PBE0-D3(BJ) predicts that the gas-phase reaction Nb(NtBu)(OMe)3 → Nb(NtBu)(OMe)2 + OMe has a reactant Nb-O distance to the leaving group of 1.898 angstrom, a cumulative Wiberg-Mayer bond order of the leaving ligand to the remaining fragment of 0.89, a relaxed stretching force constant of the bond being broken of 368 N/m, a Σq_Bader over the atoms of the leaving ligand, reactant state of -0.60 e and a non-ZPE-corrected dissociation energy to fragments in their unrelaxed geometries of 465 kJ mol⁻¹.
PBE0-D3(BJ) predicts that the gas-phase reaction NbF5(thf) → NbF5 + THF (thf: tetrahydrofuran) has a reactant Nb-O distance to the leaving group of 2.213 angstrom, a cumulative Wiberg-Mayer bond order of the leaving ligand to the remaining fragment of 0.31, a relaxed stretching force constant of the bond being broken of 113 N/m, a Σq_Bader over the atoms of the leaving ligand, reactant state of 0.12 e and a non-ZPE-corrected dissociation energy to fragments in their unrelaxed geometries of 152 kJ mol⁻¹.